Task: estimate the DFT-PBEsol result for a neutral tellurium-site vacancy (4-fold site) in AgAuTe4 in P2/c, #13 (supercell of 24 atoms).
Answer: mean outward shift of the defect site's first shell of neighbours 0.083 Å and largest shift of a host atom 0.288 Å